PET-OMat-S (machine-learned potential) predicts that the (100) NiPdLaSb2 surface (space group P4/nmm) (4.6 Å thick layer) has a γ_surf of 0.7 J/m2.
r2SCAN gives the (11-20) FeTaB4 surface (space group P6/mmm) (9.3 Å thick layer) (remark: doubtful: the cells may be in different spin or electronic states, so their differences needn't come from the stated change) a γ_surf of 2.8 J/m2.
AM05 gives the (100) NiTiGe2 surface (space group P4/nmm) (11.0 Å thick layer) (remark: doubtful: it includes the strain energy of another functional's geometry) a γ_surf of 1.9 J/m2.
SevenNet-l3i5 (machine-learned potential) gives the (110) Au5ScY4 surface (space group P4/mmm) (7.4 Å thick layer) a γ_surf of 0.7 J/m2.
r²SCAN+SOC gives the (11-20) AuCaBa2 surface (space group R3m) (6.7 Å thick layer) (remark: doubtful: it includes the strain energy of another functional's geometry) a γ_surf of 0.4 J/m2.
PBEsol predicts that the (001) Nb2Zr2C3 surface (space group C2/m) (10.7 Å thick layer) has a γ_surf of 2.5 J/m2.
r²SCAN-L predicts that the (100) Ru2ScP2 surface (space group I4/mmm) (7.9 Å thick layer) (remark: doubtful: it includes the strain energy of another functional's geometry) has a γ_surf of 1.8 J/m2.
r2SCAN gives the (100) Cr4Mo surface (space group I4/m) (9.7 Å thick layer) a γ_surf of 3.5 J/m2.
PBEsol predicts that the (11-20) WTaCN surface (space group P-6m2) (4.4 Å thick layer) has a γ_surf of 3.5 J/m2.
MACE-MPA-0 (machine-learned potential) gives the (110) CrMo2W surface (space group F-43m) (8.7 Å thick layer) a γ_surf of 2.9 J/m2.
r²SCAN+SOC predicts that the (100) MgBa2P2 surface (space group Cmc21) (4.4 Å thick layer) (remark: doubtful: it includes the strain energy of another functional's geometry) has a γ_surf of 0.6 J/m2.
vdW-DF-C09 predicts that the (10-10) AlPtCa surface (space group P-62m) (17.8 Å thick layer) (remark: doubtful: it includes the strain energy of another functional's geometry) has a γ_surf of 1.4 J/m2.
AM05 gives the (11-20) YLaAsSb surface (space group R3m) (4.3 Å thick layer) (remark: doubtful: it includes the strain energy of another functional's geometry) a γ_surf of 0.9 J/m2.
PET-OMAD-S (machine-learned potential) predicts that the (11-20) Nb4GeC2Sb surface (space group P-6m2) (6.5 Å thick layer) has a γ_surf of 2.2 J/m2.
optPBE-vdW predicts that the (010) MnTi4Zr surface (space group C2/m) (8.9 Å thick layer) (remark: doubtful: it includes the strain energy of another functional's geometry) has a γ_surf of 1.9 J/m2.
r²SCAN+rVV10 gives the (001) VZnO3 surface (space group P-1) (15.0 Å thick layer) (remark: doubtful: it includes the strain energy of another functional's geometry) a γ_surf of 0.7 J/m2.
r²SCAN+D3(BJ)-ATM+SOC predicts that the (11-20) surface of MgZn3Se3Te (space group R3m) (10.3 Å film) (remark: doubtful: it includes the strain energy of another functional's geometry) has a γ_surf of 0.5 J/m2.
HSE12s predicts that the (10-11) AlMo2 surface (space group P-3m1) (8.8 Å thick layer) (remark: doubtful: it includes the strain energy of another functional's geometry) has a γ_surf of 2.7 J/m2.
PBEsol predicts that the (11-20) RhCoF6 surface (space group R-3) (7.4 Å thick layer) has a γ_surf of 0.8 J/m2.
MS-PBEl gives the (10-10) GaAu2Sr surface (space group P63/mmc) (11.7 Å thick layer) (remark: doubtful: it includes the strain energy of another functional's geometry) a γ_surf of 1.0 J/m2.
PBEsol gives the (11-20) In5Te2SeS2 surface (space group R-3m) (4.1 Å thick layer) a γ_surf of 0.2 J/m2.
PBEsol gives the (100) RuMnLaP2 surface (space group I-4m2) (6.0 Å thick layer) (remark: doubtful) a γ_surf of 1.9 J/m2.
PBEsol gives the (010) CuPtLa2Mg4 surface (space group Amm2) (6.5 Å thick layer) a γ_surf of 1.0 J/m2.
PBEsol gives the (111) surface of VCo3 (space group Pm-3m) (10.0 Å film) (remark: doubtful) a γ_surf of 3.1 J/m2.
BLYP predicts that the (0001) AlCuW surface (space group P3112) (10.6 Å thick layer) (remark: doubtful: it includes the strain energy of another functional's geometry) has a γ_surf of 0.9 J/m2.
r2SCAN predicts that the (11-20) surface of PbSnO3 (space group R-3) (8.2 Å film) has a γ_surf of 0.8 J/m2.
LDA predicts that the (100) Zn5MgO6 surface (space group C2/m) (19.1 Å thick layer) (remark: doubtful: it includes the strain energy of another functional's geometry) has a γ_surf of 1.0 J/m2.
PET-OMat-S (machine-learned potential) gives the (100) AlPd5Mg2 surface (space group Pbam) (10.8 Å thick layer) a γ_surf of 1.4 J/m2.
r²SCAN+SOC gives the (100) BiBaS2F surface (space group P4/nmm) (6.3 Å thick layer) (remark: doubtful: this method may have relaxed the cell to another structure than the given one) a γ_surf of 0.6 J/m2.
r²SCAN+SOC gives the (110) surface of VPd2Au2 (space group I4/mmm) (7.8 Å film) a γ_surf of 1.6 J/m2.
HSE06 predicts that the (11-20) WPtSrO6 surface (space group P312) (10.5 Å thick layer) (remark: doubtful: a missing or small moment may come from starting with too little spin, or none) has a γ_surf of 1.1 J/m2.
PBEsol gives the (10-10) surface of Sc2HfZn6 (space group P6/mmm) (6.4 Å film) a γ_surf of 1.7 J/m2.